Calculated properties

| Crystal | Symmetry | Theory | Calculated band gap [eV] |
|---|---|---|---|
| SrCa4Co2N4 | P4/ncc | HSE06 | 1.71 |